Computed values

HSE06 hybrid DFT predicts that WTa in Fd-3m, cubic (on the lattice of WMo) has a density of states within about 0.2 eV of the Fermi level of 0.589 states/eV per atom.
Measurements on unstrained TiO2 (anatase, I41/amd) find a static permittivity of 31 (average over directions). DFT (PBEsol) gives anatase (titanium dioxide) (+4.5% shear strain between [001] and [100]) (remark: doubtful: the differences between the cells may be largely numerical noise or rounding) a static permittivity of 50.3.
DFT-LDA gives Ba<sub>2</sub>CeRuO<sub>6</sub> in Fm-3m, cubic a net moment of 0.18 μB per atom.
WC predicts that Pb<sub>3</sub>SnO<sub>6</sub> in R-3, rhombohedral (at 6 GPa) has a calculated smallest direct gap of 1.792 eV.
DFT (PBEsol) predicts that W<sub>2</sub>GaC in R3m, rhombohedral (+2.4% biaxial strain in the (0001) plane) has a density of states within about 0.2 eV of the Fermi level of 0.576 states/eV per atom, a mean Fermi velocity of 5.030 10⁵ m/s and a mean in-plane stress, positive in tension of 5.053 GPa.
B3LYP gives W<sub>3</sub>MoS<sub>5</sub>Se<sub>3</sub> in P3m1, trigonal a calculated band gap of 1.48 eV.
Experiment gives unstrained Cu (Fm-3m) a resistivity of 1.67 μΩ cm (293 K, bulk) and an electron–phonon coupling constant of 0.08 (femtosecond pump-probe reflectivity). Experiment gives unstrained Cu (fcc, Fm-3m) a resistivity of 1.7 μΩ cm (bulk). DFT (PBEsol) predicts that Cu in Fm-3m (-1% uniaxial strain along [001]) has a resistivity from phonons at 300 K (in the basal plane) of 1.641 μΩ cm, a resistivity from phonons at 300 K (along c) of 1.649 μΩ cm, an electron-phonon coupling constant λ of 0.119 and an electrons' mean free path at 300 K of 41.11 nm.
DFT (PBEsol) gives La<sub>3</sub>NOS<sub>2</sub> in C2/m, monoclinic (+0.75% shear strain between [100] and [010]) a lowest optical phonon at the zone centre (negative if imaginary) of 62.80 cm⁻¹, a mean electronic relative permittivity of 6.352 and a long-wavelength refractive index (mean over directions) of 2.520.